Relaxed structures from a DFT study of the ligand transfer O* + PCl3 → O-PCl2* + Cl*, which hands Cl to a top Al atom (originally bonded to 3 O) on bare α-Al2O3(0001)

They can include metastable forms and reference structures, such as a clean host or a free molecule. Learned potentials proposed many of the starting structures, and made any amorphous part.

A slab (Al56Cl3O84P), relaxed in r2SCAN+rVV10 with the first 35 atoms held:
144
Lattice="12.5758 0 0 -6.2879 10.891 0 0 0 25" pbc="T T F"
Al 0.001 0 6
Al 8.085 1.556 6
Al 3.594 3.112 6
Al -0.897 4.668 6
Al 7.187 6.224 6
Al 2.696 7.78 6
Al -1.796 9.335 6
O 11.002 0.59 6.137
O 1.299 1.069 6.137
O 3.871 1.453 6.137
O 6.511 2.146 6.137
O 9.383 2.625 6.137
O -0.621 3.009 6.137
O 2.019 3.702 6.137
O 4.892 4.181 6.137
O 7.464 4.565 6.137
O -2.472 5.258 6.137
O 0.401 5.737 6.137
O 2.972 6.121 6.137
O 5.612 6.814 6.137
O -4.091 7.293 6.137
O -1.519 7.677 6.137
O 1.121 8.369 6.137
O 3.994 8.848 6.137
O 6.565 9.233 6.137
O -3.37 9.925 6.137
O -0.498 10.404 6.137
O 2.074 10.789 6.137
Al 5.391 1.038 7.002
Al 0.899 2.594 7.002
Al 8.984 4.149 7.002
Al 4.492 5.705 7.002
Al 0.001 7.261 7.002
Al -4.491 8.817 7.002
Al 3.594 10.373 7.002
Al 2.701 0.518 7.283
Al 10.78 2.075 7.271
Al 6.287 3.634 7.283
Al 1.801 5.187 7.283
Al -2.696 6.747 7.283
Al 5.389 8.295 7.283
Al 0.896 9.85 7.283
O 4.28 0.06 8.284
O 6.79 0.55 8.28
O 9.594 0.934 8.285
O -0.215 1.619 8.286
O 2.302 2.111 8.285
O 5.108 2.486 8.278
O 7.87 3.176 8.276
O 10.385 3.672 8.285
O 0.614 4.045 8.276
O 3.384 4.729 8.271
O 5.892 5.233 8.271
O 8.7 5.605 8.285
O -1.121 6.292 8.28
O 1.397 6.782 8.279
O 4.201 7.153 8.272
O 6.972 7.848 8.279
O -3.088 8.344 8.284
O -0.291 8.712 8.284
O 2.475 9.399 8.285
O 4.994 9.895 8.276
O -4.769 10.273 8.28
Al 8.064 1.549 9.149
Al -0.893 4.689 9.149
Al -6.271 10.876 9.149
Al 3.608 3.12 9.175
Al 7.173 6.232 9.174
Al 2.695 7.764 9.175
Al -1.796 9.336 9.187
Al 5.383 1.033 9.597
Al 0.95 2.598 9.598
Al 8.954 4.191 9.599
Al 4.492 5.705 9.592
Al 0 7.271 9.598
Al -4.483 8.812 9.598
Al 3.572 10.327 9.599
O 11.19 0.472 10.435
O 9.187 2.521 10.436
O -0.612 3.233 10.434
O 2.221 3.607 10.444
O 7.444 4.787 10.444
O 3.811 8.721 10.444
O 8.405 0.143 10.512
O 1.064 0.984 10.512
O 3.875 1.659 10.468
O 6.697 2.032 10.465
O 4.719 4.086 10.475
O -2.281 5.098 10.513
O 0.209 5.633 10.465
O 2.976 6.319 10.475
O 5.781 6.711 10.475
O 8.305 7.194 10.469
O -1.517 7.875 10.492
O 1.297 8.263 10.469
O 6.571 9.451 10.465
O -3.201 9.824 10.492
O -0.671 10.308 10.491
Al 10.782 2.076 11.013
Al 2.683 0.542 11.502
Al 6.309 3.64 11.473
Al 1.795 5.164 11.473
Al -2.708 6.721 11.502
Al 5.372 8.311 11.473
Al 0.924 9.853 11.502
Al 8.076 1.573 11.744
Al 3.596 3.107 11.747
Al -0.878 4.669 11.743
Al 7.19 6.228 11.747
Al 2.689 7.781 11.747
Al 6.278 10.874 11.743
Al -1.797 9.335 11.77
O 6.999 0.467 12.646
O 2.447 2.019 12.579
O 5.13 2.688 12.607
O 7.747 3.099 12.567
O 0.607 4.188 12.566
O 3.195 4.629 12.629
O 6.072 5.12 12.629
O 8.707 5.778 12.58
O -1.298 6.153 12.647
O 1.559 6.661 12.608
O 4.208 7.366 12.629
O 6.786 7.767 12.607
O -2.929 8.231 12.634
O -0.274 8.908 12.634
O 2.321 9.319 12.58
O 5.12 9.828 12.566
O -4.801 10.496 12.646
O -2.187 10.869 12.634
O 9.758 1.123 12.743
O -0.463 1.666 12.737
O 10.466 3.434 12.74
Al 5.407 1.036 12.832
Al 4.492 5.705 12.815
Al -0.01 7.248 12.832
Al -4.498 8.833 12.834
Al 1.071 2.706 13.322
Al 8.798 4.243 13.323
Al 3.605 10.165 13.324
P 10.78 2.075 13.682
Cl 0.93 2.665 15.419
Cl 8.9 4.142 15.421
Cl 3.642 10.3 15.422

A slab (Al56Cl3O84P), relaxed in r2SCAN+rVV10 with the first 35 atoms held:
144
Lattice="12.5758 0 0 -6.2879 10.891 0 0 0 25" pbc="T T F"
Al 0.001 0 6
Al 8.085 1.556 6
Al 3.594 3.112 6
Al -0.897 4.668 6
Al 7.187 6.224 6
Al 2.696 7.78 6
Al -1.796 9.335 6
O 11.002 0.59 6.137
O 1.299 1.069 6.137
O 3.871 1.453 6.137
O 6.511 2.146 6.137
O 9.383 2.625 6.137
O -0.621 3.009 6.137
O 2.019 3.702 6.137
O 4.892 4.181 6.137
O 7.464 4.565 6.137
O -2.472 5.258 6.137
O 0.401 5.737 6.137
O 2.972 6.121 6.137
O 5.612 6.814 6.137
O -4.091 7.293 6.137
O -1.519 7.677 6.137
O 1.121 8.369 6.137
O 3.994 8.848 6.137
O 6.565 9.233 6.137
O -3.37 9.925 6.137
O -0.498 10.404 6.137
O 2.074 10.789 6.137
Al 5.391 1.038 7.002
Al 0.899 2.594 7.002
Al 8.984 4.149 7.002
Al 4.492 5.705 7.002
Al 0.001 7.261 7.002
Al -4.491 8.817 7.002
Al 3.594 10.373 7.002
Al 2.702 0.527 7.287
Al 10.773 2.085 7.279
Al 6.286 3.623 7.287
Al 1.8 5.184 7.286
Al -2.687 6.734 7.278
Al 5.383 8.296 7.283
Al 0.903 9.854 7.281
O 4.264 0.048 8.285
O 6.79 0.556 8.277
O 9.607 0.923 8.277
O -0.226 1.647 8.266
O 2.291 2.108 8.279
O 5.097 2.475 8.272
O 7.871 3.176 8.282
O 10.381 3.682 8.283
O 0.61 4.048 8.279
O 3.378 4.725 8.276
O 5.889 5.22 8.277
O 8.693 5.616 8.286
O -1.112 6.286 8.271
O 1.403 6.785 8.27
O 4.217 7.156 8.28
O 6.986 7.836 8.298
O -3.093 8.338 8.292
O -0.274 8.716 8.261
O 2.495 9.395 8.27
O 5.036 9.89 8.305
O -4.805 10.254 8.31
Al -0.012 0.092 9.15
Al 7.17 6.189 9.138
Al 8.082 1.549 9.179
Al 3.593 3.105 9.183
Al -0.892 4.675 9.179
Al 2.698 7.772 9.173
Al -1.759 9.333 9.171
Al -4.475 8.796 9.52
Al 5.386 1.046 9.603
Al 0.899 2.616 9.605
Al 8.994 4.123 9.625
Al 4.47 5.68 9.632
Al 0.041 7.251 9.58
Al 3.588 10.375 9.587
O 9.21 2.485 10.443
O 4.716 4.049 10.445
O 2.953 6.34 10.443
O -1.471 7.901 10.412
O 3.808 8.751 10.44
O 8.371 0.093 10.467
O 11.223 0.418 10.48
O 1.092 0.946 10.457
O 3.864 1.653 10.475
O 6.687 2.03 10.474
O -0.634 3.217 10.471
O 2.187 3.591 10.465
O 7.485 4.779 10.478
O -2.318 5.179 10.475
O 0.202 5.637 10.476
O 5.823 6.719 10.464
O 1.309 8.261 10.467
O -3.25 9.785 10.513
O -0.691 10.301 10.47
O 8.31 7.183 10.585
O 6.734 9.22 10.741
Al -2.583 6.796 11.367
Al 5.259 8.263 11.418
Al 2.696 0.562 11.516
Al 10.76 2.095 11.495
Al 6.279 3.614 11.525
Al 1.801 5.177 11.491
Al 0.923 9.842 11.476
Al 7.129 6.112 11.677
Al 0.007 0.013 11.82
Al 8.091 1.568 11.754
Al 3.602 3.155 11.769
Al -0.945 4.652 11.775
Al 2.695 7.725 11.777
Al -1.762 9.357 11.773
Al -4.484 8.855 12.18
O -2.915 8.203 12.485
O 6.973 0.438 12.616
O 9.616 1.106 12.615
O -0.404 1.547 12.638
O 2.459 2.04 12.62
O 5.107 2.684 12.635
O 7.71 3.096 12.589
O 10.471 3.578 12.578
O 0.587 4.255 12.629
O 3.204 4.677 12.564
O 5.976 5.133 12.576
O -1.339 6.2 12.609
O 1.548 6.662 12.631
O 4.256 7.297 12.558
O -0.26 8.896 12.62
O 2.322 9.279 12.613
O 5.177 9.729 12.621
O -4.744 10.492 12.627
O -2.173 10.875 12.62
Al 5.411 1.042 12.854
Al 0.893 2.615 12.877
Al -0.019 7.239 12.859
Al 3.608 10.344 12.853
O 8.531 5.721 13.028
O 7.064 7.57 12.953
Al 4.439 5.686 13.267
Al 8.988 3.942 13.395
P 7.621 6.539 14.203
Cl -3.627 7.736 15.232
Cl 4.34 5.737 15.385
Cl 9.057 3.852 15.505

A slab (Al56Cl3O84P), relaxed in r2SCAN+rVV10 with the first 35 atoms held:
144
Lattice="12.5758 0 0 -6.2879 10.891 0 0 0 25" pbc="T T F"
Al 0.001 0 6
Al 8.085 1.556 6
Al 3.594 3.112 6
Al -0.897 4.668 6
Al 7.187 6.224 6
Al 2.696 7.78 6
Al -1.796 9.335 6
O 11.002 0.59 6.137
O 1.299 1.069 6.137
O 3.871 1.453 6.137
O 6.511 2.146 6.137
O 9.383 2.625 6.137
O -0.621 3.009 6.137
O 2.019 3.702 6.137
O 4.892 4.181 6.137
O 7.464 4.565 6.137
O -2.472 5.258 6.137
O 0.401 5.737 6.137
O 2.972 6.121 6.137
O 5.612 6.814 6.137
O -4.091 7.293 6.137
O -1.519 7.677 6.137
O 1.121 8.369 6.137
O 3.994 8.848 6.137
O 6.565 9.233 6.137
O -3.37 9.925 6.137
O -0.498 10.404 6.137
O 2.074 10.789 6.137
Al 5.391 1.038 7.002
Al 0.899 2.594 7.002
Al 8.984 4.149 7.002
Al 4.492 5.705 7.002
Al 0.001 7.261 7.002
Al -4.491 8.817 7.002
Al 3.594 10.373 7.002
Al 2.696 0.515 7.285
Al 10.784 2.076 7.284
Al 6.29 3.632 7.278
Al 1.793 5.188 7.279
Al -2.693 6.741 7.288
Al 5.392 8.3 7.281
Al 0.898 9.851 7.285
O 4.279 0.06 8.283
O 6.791 0.568 8.289
O 9.604 0.938 8.283
O -0.213 1.611 8.284
O 2.293 2.112 8.272
O 5.107 2.489 8.288
O 7.874 3.171 8.278
O 10.382 3.662 8.289
O 0.608 4.041 8.279
O 3.366 4.735 8.262
O 5.889 5.231 8.272
O 8.694 5.599 8.281
O -1.108 6.287 8.273
O 1.402 6.787 8.278
O 4.199 7.163 8.278
O 6.972 7.842 8.28
O -3.087 8.339 8.288
O -0.284 8.713 8.279
O 2.484 9.401 8.28
O 5 9.895 8.285
O -4.773 10.265 8.287
Al 8.097 1.559 9.144
Al 3.57 3.111 9.147
Al -0.896 4.67 9.174
Al 7.184 6.226 9.168
Al 2.684 7.787 9.177
Al -1.786 9.33 9.185
Al -6.279 10.886 9.185
Al 5.382 1.028 9.602
Al 0.887 2.583 9.592
Al 9.004 4.153 9.621
Al 4.47 5.739 9.558
Al 0 7.254 9.588
Al -4.477 8.808 9.594
Al 3.614 10.365 9.589
O 8.375 0.099 10.449
O 4.652 4.102 10.399
O -2.267 5.154 10.444
O 11.182 0.473 10.491
O 1.122 0.966 10.49
O 3.866 1.666 10.456
O 6.729 2.077 10.496
O 9.168 2.535 10.532
O -0.616 3.203 10.48
O 2.182 3.581 10.473
O 7.458 4.74 10.451
O 0.225 5.637 10.475
O 2.976 6.331 10.471
O 5.789 6.681 10.47
O 8.306 7.174 10.477
O -1.5 7.88 10.485
O 1.3 8.256 10.474
O 3.82 8.745 10.482
O 6.588 9.425 10.486
O -3.182 9.812 10.495
O -0.673 10.301 10.468
Al 6.172 3.68 11.248
Al 2.72 0.511 11.495
Al 10.782 2.092 11.515
Al 1.793 5.182 11.472
Al -2.688 6.708 11.48
Al 5.413 8.27 11.476
Al 0.899 9.838 11.46
Al 8.137 1.494 11.694
Al 3.575 3.091 11.73
Al -0.911 4.649 11.75
Al 7.239 6.163 11.763
Al 2.708 7.767 11.76
Al -1.783 9.343 11.777
Al -6.272 10.882 11.766
O 5.17 2.695 12.485
O 4.152 0.002 12.643
O 6.98 0.467 12.562
O 9.61 1.113 12.618
O -0.388 1.512 12.642
O 2.485 2 12.641
O -2.044 3.56 12.603
O 0.626 4.242 12.614
O 3.22 4.622 12.601
O 6.085 5.032 12.55
O 8.735 5.707 12.583
O -1.291 6.174 12.627
O 1.58 6.666 12.623
O 4.234 7.332 12.622
O 6.807 7.694 12.625
O -2.906 8.213 12.625
O -0.258 8.914 12.631
O 2.31 9.302 12.615
O 5.193 9.758 12.635
O -4.746 10.451 12.63
Al 0.903 2.589 12.801
Al 4.528 5.676 12.782
Al 0.002 7.249 12.793
Al -4.486 8.786 12.79
Al 3.621 10.349 12.802
Al 5.436 1.074 12.997
O 7.861 3.026 13.393
Al 9.262 4.327 13.482
P 6.952 2.386 14.529
Cl 9.693 4.712 15.523
Cl 6.266 3.947 15.652
Cl 8.261 1.472 15.804

A slab (Al56Cl3O84P), relaxed in r2SCAN+rVV10 with the first 35 atoms held:
144
Lattice="12.5758 0 0 -6.2879 10.891 0 0 0 25" pbc="T T F"
Al 0.001 0 6
Al 8.085 1.556 6
Al 3.594 3.112 6
Al -0.897 4.668 6
Al 7.187 6.224 6
Al 2.696 7.78 6
Al -1.796 9.335 6
O 11.002 0.59 6.137
O 1.299 1.069 6.137
O 3.871 1.453 6.137
O 6.511 2.146 6.137
O 9.383 2.625 6.137
O -0.621 3.009 6.137
O 2.019 3.702 6.137
O 4.892 4.181 6.137
O 7.464 4.565 6.137
O -2.472 5.258 6.137
O 0.401 5.737 6.137
O 2.972 6.121 6.137
O 5.612 6.814 6.137
O -4.091 7.293 6.137
O -1.519 7.677 6.137
O 1.121 8.369 6.137
O 3.994 8.848 6.137
O 6.565 9.233 6.137
O -3.37 9.925 6.137
O -0.498 10.404 6.137
O 2.074 10.789 6.137
Al 5.391 1.038 7.002
Al 0.899 2.594 7.002
Al 8.984 4.149 7.002
Al 4.492 5.705 7.002
Al 0.001 7.261 7.002
Al -4.491 8.817 7.002
Al 3.594 10.373 7.002
Al 2.701 0.517 7.286
Al 10.776 2.073 7.275
Al 6.291 3.631 7.288
Al 1.803 5.193 7.283
Al -2.698 6.749 7.281
Al 5.389 8.294 7.281
Al 0.896 9.853 7.285
O 4.281 0.066 8.288
O 6.796 0.56 8.289
O 9.597 0.931 8.279
O -0.214 1.62 8.296
O 2.302 2.121 8.29
O 5.11 2.489 8.285
O 7.877 3.172 8.285
O 10.39 3.67 8.274
O 0.606 4.032 8.281
O 3.37 4.724 8.288
O 5.886 5.231 8.272
O 8.705 5.602 8.284
O -1.124 6.296 8.268
O 1.401 6.789 8.271
O 4.199 7.155 8.278
O 6.972 7.846 8.277
O -3.093 8.349 8.277
O -0.289 8.72 8.282
O 2.482 9.396 8.276
O 4.996 9.886 8.267
O -4.774 10.276 8.281
Al -0.908 4.688 9.104
Al 8.089 1.55 9.183
Al 3.609 3.111 9.184
Al 7.182 6.226 9.163
Al 2.69 7.772 9.183
Al -1.8 9.337 9.192
Al 6.294 10.866 9.161
Al 5.405 1.037 9.6
Al 0.912 2.592 9.568
Al 8.966 4.164 9.621
Al 4.491 5.712 9.592
Al 0.001 7.302 9.613
Al -4.478 8.815 9.595
Al 3.57 10.336 9.565
O 11.189 0.429 10.417
O 7.445 4.796 10.438
O 0.25 5.635 10.389
O 8.4 0.12 10.498
O 1.112 0.995 10.5
O 3.887 1.67 10.481
O 6.712 2.051 10.485
O 9.235 2.54 10.466
O -0.654 3.226 10.519
O 2.158 3.588 10.518
O 4.698 4.088 10.479
O -2.284 5.111 10.503
O 2.979 6.332 10.476
O 5.781 6.719 10.466
O 8.306 7.199 10.47
O -1.53 7.895 10.462
O 1.317 8.283 10.46
O 3.81 8.751 10.477
O 6.584 9.451 10.476
O -3.195 9.823 10.489
O -0.667 10.316 10.499
Al 10.786 1.949 11.26
Al 2.728 0.512 11.493
Al 6.322 3.654 11.471
Al 1.814 5.233 11.484
Al -2.719 6.727 11.521
Al 5.373 8.305 11.475
Al 0.9 9.851 11.511
Al -0.815 4.822 11.6
Al 7.188 6.246 11.722
Al 8.105 1.643 11.792
Al 3.617 3.121 11.772
Al 2.659 7.792 11.778
Al -1.761 9.302 11.785
Al -6.267 10.889 11.762
O -0.452 1.596 12.548
O -1.286 6.203 12.544
O 7.003 0.483 12.643
O 9.668 1.233 12.589
O 2.485 2.01 12.631
Al 0.908 2.613 12.615
O 5.142 2.703 12.622
O 7.753 3.172 12.614
O 0.537 4.268 12.611
O 3.19 4.649 12.634
O 6.069 5.136 12.606
O 8.672 5.804 12.611
O 1.513 6.688 12.595
O 4.198 7.366 12.626
O 6.775 7.772 12.605
O -2.921 8.231 12.644
O -0.252 8.865 12.642
O 2.312 9.335 12.639
O 5.151 9.822 12.61
O -4.765 10.486 12.643
O -2.164 10.857 12.631
Al 5.416 1.044 12.813
Al 4.494 5.717 12.839
Al -4.493 8.821 12.811
Al 3.583 10.436 12.765
Al -0.03 7.227 13.181
Al 8.407 4.427 13.621
O 10.184 4.062 14.097
P -1.218 4.162 15.06
Cl -0.386 6.618 15.318
Cl 7.437 4.711 15.497
Cl -2.004 4.197 16.943

A slab (Al56Cl3O84P), relaxed in r2SCAN+rVV10 with the first 35 atoms held:
144
Lattice="12.5758 0 0 -6.2879 10.891 0 0 0 25" pbc="T T F"
Al 0.001 0 6
Al 8.085 1.556 6
Al 3.594 3.112 6
Al -0.897 4.668 6
Al 7.187 6.224 6
Al 2.696 7.78 6
Al -1.796 9.335 6
O 11.002 0.59 6.137
O 1.299 1.069 6.137
O 3.871 1.453 6.137
O 6.511 2.146 6.137
O 9.383 2.625 6.137
O -0.621 3.009 6.137
O 2.019 3.702 6.137
O 4.892 4.181 6.137
O 7.464 4.565 6.137
O -2.472 5.258 6.137
O 0.401 5.737 6.137
O 2.972 6.121 6.137
O 5.612 6.814 6.137
O -4.091 7.293 6.137
O -1.519 7.677 6.137
O 1.121 8.369 6.137
O 3.994 8.848 6.137
O 6.565 9.233 6.137
O -3.37 9.925 6.137
O -0.498 10.404 6.137
O 2.074 10.789 6.137
Al 5.391 1.038 7.002
Al 0.899 2.594 7.002
Al 8.984 4.149 7.002
Al 4.492 5.705 7.002
Al 0.001 7.261 7.002
Al -4.491 8.817 7.002
Al 3.594 10.373 7.002
Al 2.701 0.518 7.283
Al 10.78 2.075 7.271
Al 6.287 3.634 7.283
Al 1.801 5.187 7.283
Al -2.696 6.747 7.283
Al 5.389 8.295 7.283
Al 0.896 9.85 7.283
O 4.28 0.06 8.284
O 6.79 0.551 8.28
O 9.595 0.934 8.286
O -0.215 1.619 8.286
O 2.302 2.111 8.285
O 5.108 2.486 8.279
O 7.869 3.177 8.276
O 10.385 3.672 8.286
O 0.614 4.045 8.276
O 3.384 4.729 8.271
O 5.892 5.233 8.271
O 8.7 5.605 8.285
O -1.121 6.292 8.28
O 1.397 6.781 8.279
O 4.201 7.153 8.271
O 6.972 7.848 8.279
O -3.088 8.344 8.284
O -0.291 8.712 8.284
O 2.475 9.399 8.285
O 4.993 9.894 8.276
O -4.769 10.273 8.28
Al 8.064 1.55 9.149
Al -0.892 4.69 9.149
Al -6.271 10.876 9.149
Al 3.608 3.12 9.174
Al 7.173 6.232 9.174
Al 2.695 7.763 9.175
Al -1.796 9.336 9.187
Al 5.383 1.033 9.598
Al 0.95 2.598 9.599
Al 8.955 4.191 9.599
Al 4.492 5.705 9.592
Al 0 7.27 9.598
Al -4.482 8.813 9.598
Al 3.572 10.327 9.599
O 11.19 0.471 10.435
O 9.187 2.521 10.435
O -0.612 3.231 10.435
O 2.221 3.607 10.444
O 7.444 4.787 10.444
O 3.811 8.721 10.444
O 8.405 0.143 10.513
O 1.065 0.984 10.513
O 3.875 1.659 10.469
O 6.697 2.032 10.465
O 4.719 4.086 10.475
O -2.281 5.098 10.513
O 0.208 5.633 10.465
O 2.976 6.318 10.475
O 5.781 6.712 10.475
O 8.305 7.193 10.469
O -1.516 7.875 10.491
O 1.297 8.263 10.469
O 6.571 9.451 10.465
O -3.201 9.824 10.491
O -0.67 10.308 10.491
Al 10.78 2.074 11.012
Al 2.684 0.542 11.502
Al 6.309 3.64 11.473
Al 1.795 5.164 11.473
Al -2.708 6.721 11.502
Al 5.372 8.311 11.473
Al 0.924 9.853 11.502
Al 8.075 1.573 11.744
Al 3.596 3.107 11.747
Al -0.878 4.668 11.744
Al 7.19 6.228 11.747
Al 2.69 7.78 11.747
Al 6.279 10.874 11.744
Al -1.796 9.336 11.77
O 6.999 0.467 12.647
O 2.448 2.018 12.58
O 5.13 2.688 12.607
O 7.748 3.099 12.567
O 0.608 4.189 12.567
O 3.196 4.629 12.629
O 6.072 5.12 12.629
O 8.707 5.778 12.58
O -1.298 6.153 12.647
O 1.56 6.661 12.607
O 4.208 7.366 12.629
O 6.786 7.766 12.607
O -2.928 8.231 12.634
O -0.273 8.907 12.634
O 2.322 9.319 12.58
O 5.121 9.827 12.567
O -4.801 10.495 12.647
O -2.186 10.869 12.634
O 9.759 1.124 12.74
O -0.462 1.666 12.741
O 10.468 3.435 12.742
Al 5.408 1.037 12.835
Al 4.492 5.705 12.817
Al -0.009 7.247 12.832
Al -4.498 8.832 12.834
Al 1.073 2.707 13.323
Al 8.798 4.243 13.323
Al 3.606 10.166 13.322
P 10.78 2.075 13.682
Cl 0.936 2.67 15.421
Cl 8.898 4.143 15.421
Cl 3.642 10.303 15.421

A slab (Al56Cl3O84P), relaxed in r2SCAN+rVV10 with the first 35 atoms held:
144
Lattice="12.5758 0 0 -6.2879 10.891 0 0 0 25" pbc="T T F"
Al 0.001 0 6
Al 8.085 1.556 6
Al 3.594 3.112 6
Al -0.897 4.668 6
Al 7.187 6.224 6
Al 2.696 7.78 6
Al -1.796 9.335 6
O 11.002 0.59 6.137
O 1.299 1.069 6.137
O 3.871 1.453 6.137
O 6.511 2.146 6.137
O 9.383 2.625 6.137
O -0.621 3.009 6.137
O 2.019 3.702 6.137
O 4.892 4.181 6.137
O 7.464 4.565 6.137
O -2.472 5.258 6.137
O 0.401 5.737 6.137
O 2.972 6.121 6.137
O 5.612 6.814 6.137
O -4.091 7.293 6.137
O -1.519 7.677 6.137
O 1.121 8.369 6.137
O 3.994 8.848 6.137
O 6.565 9.233 6.137
O -3.37 9.925 6.137
O -0.498 10.404 6.137
O 2.074 10.789 6.137
Al 5.391 1.038 7.002
Al 0.899 2.594 7.002
Al 8.984 4.149 7.002
Al 4.492 5.705 7.002
Al 0.001 7.261 7.002
Al -4.491 8.817 7.002
Al 3.594 10.373 7.002
Al 2.692 0.521 7.285
Al 10.779 2.075 7.288
Al 6.288 3.627 7.284
Al 1.798 5.184 7.281
Al -2.694 6.741 7.278
Al 5.389 8.301 7.284
Al 0.902 9.857 7.279
O 4.277 0.071 8.272
O 6.79 0.566 8.279
O 9.592 0.929 8.273
O -0.216 1.617 8.288
O 2.294 2.114 8.287
O 5.096 2.492 8.284
O 7.862 3.182 8.289
O 10.383 3.675 8.281
O 0.611 4.045 8.281
O 3.376 4.727 8.284
O 5.892 5.218 8.283
O 8.691 5.6 8.278
O -1.108 6.288 8.272
O 1.41 6.786 8.278
O 4.206 7.152 8.28
O 6.979 7.839 8.289
O -3.092 8.336 8.288
O -0.276 8.722 8.262
O 2.482 9.396 8.278
O 4.994 9.893 8.279
O -4.782 10.268 8.283
Al 7.184 6.212 9.145
Al -1.784 9.357 9.147
Al 8.086 1.554 9.173
Al 3.585 3.108 9.184
Al -0.894 4.669 9.168
Al 2.708 7.785 9.177
Al 6.279 10.886 9.185
Al 5.388 1.054 9.592
Al 0.885 2.586 9.594
Al 8.977 4.13 9.62
Al 4.477 5.692 9.589
Al 0.041 7.264 9.558
Al -4.494 8.829 9.602
Al 3.588 10.377 9.588
O 9.191 2.5 10.444
O 5.781 6.702 10.448
O -1.467 7.924 10.399
O 8.363 0.1 10.474
O 11.168 0.472 10.485
O 1.107 0.963 10.494
O 3.869 1.658 10.489
O 6.676 2.044 10.479
O -0.634 3.224 10.477
O 2.175 3.587 10.486
O 4.701 4.083 10.491
O 7.493 4.797 10.532
O -2.318 5.176 10.451
O 0.197 5.65 10.47
O 2.97 6.323 10.481
O 8.317 7.139 10.496
O 1.301 8.262 10.471
O 3.806 8.749 10.473
O 6.564 9.436 10.468
O -3.184 9.823 10.457
O -0.684 10.323 10.473
Al -2.593 6.819 11.249
Al 2.677 0.503 11.494
Al 10.747 2.087 11.479
Al 6.302 3.62 11.514
Al 1.762 5.182 11.476
Al 5.377 8.306 11.46
Al 0.897 9.86 11.472
Al 8.076 1.578 11.749
Al 7.109 6.21 11.696
Al -1.804 9.364 11.73
Al 3.578 3.104 11.765
Al -0.976 4.654 11.763
Al 2.679 7.775 11.76
Al 6.289 10.877 11.777
O -2.945 8.179 12.485
O 6.954 0.45 12.614
O 9.587 1.144 12.627
O -0.416 1.524 12.625
O 2.442 1.998 12.63
O 5.097 2.693 12.642
O 7.699 3.103 12.602
O 10.457 3.586 12.582
O 0.566 4.262 12.625
O 3.161 4.628 12.635
O 6.04 5.125 12.618
O -1.379 6.219 12.55
O 1.539 6.672 12.622
O 4.207 7.352 12.615
O 6.797 7.726 12.562
O -0.301 8.905 12.601
O 2.29 9.303 12.623
O 5.155 9.771 12.63
O -4.768 10.408 12.643
O -2.204 10.853 12.641
Al 5.384 1.037 12.803
Al 0.87 2.605 12.79
Al 4.458 5.694 12.803
Al -0.042 7.245 12.779
Al 3.583 10.378 12.793
Al -4.482 8.76 12.995
O 8.571 5.684 13.39
Al 8.997 3.82 13.481
P 8.471 6.79 14.528
Cl 9.113 3.255 15.522
Cl -2.41 6.6 15.652
Cl 7.024 6.111 15.801
